Calculated properties

Within HSE06, an interstitial F atom paired with a substitutional Mg impurity at the Zn site (F_{i}–Mg_{Zn}) in Ga1 In1 O4 Zn1 (P2/m) (Ga and Zn ordered in rows, charge 0, spin 1/2, about C1 symmetry, nucleus: In with 6 O at 2.16 to 2.23 Å, 5.09 Å from the atom with the most spin) (remark: a lower, rearranged state exists) is found to have a ¹¹⁵In nuclear quadrupole coupling constant of 193 MHz, an asymmetry parameter η of 0.49 and a site spin magnetisation (Voronoi-cell integration) of -0.001 electrons.